TiN(001)/amorphous Ta2O5/TiN(001) with an excess of 5.2 O atoms nm⁻², Ta atom (bonded to 5 O at 1.83 to 2.14 Å; 2.4 Å from the defect's centre; 3.3 Å into the amorphous Ta2O5 from the electrode's outer plane) at an O vacancy (1.9 Å into the amorphous Ta2O5 from the electrode's outer plane) in a stack by LAK ΔSCF on r2SCAN geometries (remark: atoms' shifts narrowly missed their lab check; one small model of the interface; a lower structure may be missing; a final state screened by an electron from the metal, up to 1 eV under the poorly screened one; the shift's zero is unsure by a few tenths of an eV) -> ΔEB(Ta 4f) relative to the mean EB 3 to 5.5 Å from the metal in amorphous Ta2O5 without the defect -0.30 eV
monoclinic HfO2 (P21/c), N on O's site next to Ta on Hf's site, charge 0, on the O site with 4 Hf at 2.14 to 2.25 Å, atom: Ta with 1 N at 1.97 Å and 6 O at 1.98 to 2.23 Å, part of the defect by HSE06 ΔSCF on r2SCAN geometries (remark: such values missed their lab check, which had only other elements; the frozen core may make Ta's shifts 10 to 20% too large) -> Ta 4f XPS chemical shift vs. Ta on the Hf site (q = +1) -0.94 eV
monoclinic ZrO2 (P21/c), Cl on O's site next to Ta on Zr's site, charge -2, on the O site with 3 Zr at 2.05 to 2.16 Å, atom: Ta with 5 O at 2.02 to 2.22 Å, 1 Cl at 2.46 Å and 1 Zr at 2.71 Å, part of the defect by PBEsol ΔSCF on r2SCAN geometries (remark: such values missed their lab check, which had only other elements; the frozen core may make Ta's shifts 10 to 20% too large) -> Ta 4f XPS chemical shift vs. Ta on the Zr site (q = +1) -3.82 eV
2H-tungsten(IV) selenide, Ta–O complex (Ta(W)–O(Se)), 2H polytype, at the measured lattice, charge -1, atom: Ta with 1 O at 2.08 Å and 5 Se at 2.56 to 2.57 Å, part of the defect by HSE06 ΔSCF on r2SCAN geometries (remark: such values missed their lab check, which had only other elements; the frozen core may make Ta's shifts 10 to 20% too large) -> Ta 4f XPS chemical shift vs. Ta on the W site (q = -1) 0.30 eV
TaN(001)/amorphous Al2O3/TaN(001) with an excess of 4.8 O atoms nm⁻², Ta atom (bonded to 1 C at 1.82 Å and 5 N at 2.14 to 2.67 Å; bonded to the added C; 0.3 Å outside the electrode's outer plane) at C on O's site (2.1 Å into the amorphous Al2O3 from the electrode's outer plane) in a stack by PBEsol ΔSCF on r2SCAN geometries (remark: atoms' shifts narrowly missed their lab check; one small model of the interface; the stack has a lower, rebuilt form) -> change in the same atom's Ta 4f binding energy on introducing the defect -1.29 eV, initial-state contribution to the Ta 4f core-level shift relative to the same atom without the defect -1.64 eV, final-state relaxation contribution to the Ta 4f BE shift vs. the same atom with no defect 0.35 eV